{"compound": "KSnP", "space_group": "R3m, rhombohedral", "method": "HSE06 hybrid DFT", "calculated least direct gap [eV]": 1.56}
{"compound": "Cs₂KAuF₆", "space_group": "P4/mmm, tetragonal", "method": "HSE06 hybrid DFT", "calculated least direct gap [eV]": 2.33}
{"compound": "K₅AuP₂", "space_group": "P6₃/mmc, hexagonal", "method": "HSE06 hybrid DFT", "calculated least direct gap [eV]": 1.29}
{"compound": "Lu6TeO12", "space_group": "R-3", "method": "HSE06 hybrid DFT", "calculated least direct gap [eV]": 4.63}
{"compound": "BaPt(CN)₄", "space_group": "C2/m, monoclinic", "method": "HSE06 hybrid DFT", "calculated least direct gap [eV]": 5.06}
{"compound": "Li₂V₃O₇", "space_group": "P1, triclinic", "method": "HSE06 hybrid DFT", "calculated least direct gap [eV]": 2.83, "density [g/cm³]": 3.74}
{"compound": "LiBePO₄", "space_group": "Pc, monoclinic", "method": "r2SCAN meta-GGA", "calculated least direct gap [eV]": 7.28}
{"compound": "Co₃Fe₈O₁₆", "space_group": "P2, monoclinic", "method": "r²SCAN+U", "calculated least direct gap [eV]": 1.23}